DFT results

When SnNbS2 (space group P63/mmc) is calculated with PBEsol + spin-orbit coupling, the Drude plasma frequency in the a direction is 4.8 eV and the Drude plasma energy ħω_p in the c direction is 2.1 eV.
When LaPdTl (space group P-62m) is calculated with PBEsol + spin-orbit coupling, the Drude plasma frequency is 2.9 eV, the vF,rms is 0.31 ×10⁶ m/s, the total DOS at the Fermi level (both spins) is 0.79 per eV per atom, the electron–phonon coupling constant λ is 0.56, the electron–phonon transport coupling constant λtr is 0.58 and the phonon energy at which the cumulative transport electron-phonon coupling reaches half its total is 9.4 meV.
When TlBi2 (space group P6/mmm) is calculated with PBEsol + spin-orbit coupling, the Drude plasma frequency in the a direction is 6.0 eV and the Drude plasma energy ħω_p in the c direction is 6.9 eV.
We ran PBEsol + spin-orbit coupling on YIrAl5 (space group P4/mmm) and found that its Drude plasma frequency in the a direction is 5.1 eV and its Drude plasma energy ħω_p in the c direction is 3.2 eV.
We ran DFT (r2SCAN) on LuCoC2 (space group Amm2) and found that its Drude plasma frequency in the a direction is 3.2 eV, its Drude plasma frequency along b is 2.1 eV and its Drude plasma energy ħω_p in the c direction is 2.4 eV.
We ran DFT (r2SCAN) on C40 tantalum digermanide and found that its Drude plasma frequency is 3.9 eV, its vF,rms is 0.47 ×10⁶ m/s, its total DOS at the Fermi level (both spins) is 0.42 per eV per atom, its electron–phonon coupling constant λ is 0.61, its electron–phonon transport coupling constant λtr is 0.59 and its phonon energy at which the cumulative transport electron-phonon coupling reaches half its total is 16 meV.
When Ta2CrB2 (space group P4/mbm) is calculated with PBEsol + spin-orbit coupling, the Drude plasma frequency is 2.4 eV, the vF,rms is 0.31 ×10⁶ m/s, the total DOS at the Fermi level (both spins) is 0.26 per eV per atom, the electron–phonon coupling constant λ is 0.15, the electron–phonon transport coupling constant λtr is 0.17 and the phonon energy at which the cumulative transport electron-phonon coupling reaches half its total is 32 meV.
When KAu5 (space group P6/mmm) is calculated with DFT (r2SCAN), the Drude plasma frequency is 5.6 eV, the vF,rms is 1.07 ×10⁶ m/s, the total DOS at the Fermi level (both spins) is 0.22 per eV per atom, the electron–phonon coupling constant λ is 0.31, the electron–phonon transport coupling constant λtr is 0.29 and the phonon energy at which the cumulative transport electron-phonon coupling reaches half its total is 6.8 meV.
When Cu6AlGe (space group Pmm2) is calculated with DFT (r2SCAN), the Drude plasma frequency is 7.3 eV, the vF,rms is 0.95 ×10⁶ m/s, the total DOS at the Fermi level (both spins) is 0.28 per eV per atom, the electron–phonon coupling constant λ is 0.29, the electron–phonon transport coupling constant λtr is 0.30 and the phonon energy at which the cumulative transport electron-phonon coupling reaches half its total is 16 meV.
We ran DFT (r2SCAN) on TmIrSn (space group P-62m) and found that its Drude plasma frequency is 3.7 eV, its vF,rms is 0.42 ×10⁶ m/s, its ω_log is 8.9 meV, its Allen–Dynes root-mean-square phonon frequency ω2 is 12 meV, its λ⟨(ħω)²⟩ is 85 meV² and its energy below which phonons contribute 50% of the EPC constant λ is 11 meV.
When SrRh2Sn2 (space group P4/nmm) is calculated with DFT (r2SCAN), the Drude plasma frequency in the a direction is 4.1 eV and the Drude plasma energy ħω_p in the c direction is 2.3 eV.
When RhHf2N2 (space group I4/mmm) is calculated with PBEsol + spin-orbit coupling, the Drude plasma frequency in the a direction is 6.3 eV and the Drude plasma energy ħω_p in the c direction is 2.4 eV.